single N-for-S substitution in a freestanding 2H-MoS2 monolayer strained in plane to ε_xx = ε_yy = −2% by rev-vdW-DF2 (remark: such values missed their lab check) → trap level E_t − E_v (+1/0) -0.28 eV, trap depth E_c − E_t (+1/0) 2.09 eV, charge-state transition energy E(+1/0) on the absolute vacuum scale -6.34 eV, trap level E_t − E_v (0/-1) 0.77 eV, trap depth E_c − E_t (0/-1) 1.04 eV, charge-state transition energy E(0/-1) on the absolute vacuum scale -5.29 eV
ferroelectric orthorhombic HfO2, substitutional N on the O site, 4a site, nearest neighbours 3 Hf + 1 O, d_avg = 2.21 Å by r²SCAN with HSE06 band edges (remark: a charge may not be stable; an unsure finite-size correction; the carriers may be the host's own; the host's gap may be too narrow; this method missed its lab check) → trap level E_t − E_v (+5/+4) 0.04 eV, trap depth E_c − E_t (+5/+4) 6.05 eV
low quartz (SiO2), substitutional As on the O site, N↑ − N↓ equivalent to 1 μB at q = +2 and 0 μB at q = +1, higher-lying local minimum at q = +1 by r2SCAN (remark: it has rearranged away from the named sites; a lower electronic state was found; a lower state was found; this method missed its lab check) → trap level E_t − E_v (+2/+1) 2.41 eV, trap depth E_c − E_t (+2/+1) 4.20 eV
4H-SiC, substitutional Gd on the C site, lattice site of multiplicity 2 and Wyckoff letter a, bonded to 4 Si, bond lengths averaging 1.89 Å by G0W0 from r²SCAN + r²SCAN relaxation energies (remark: a charge may not be stable; the host's gap may be too narrow; not converged with the cell's size; not checked against measurements; 4f levels left out) → trap level E_t − E_v (0/-1) 2.67 eV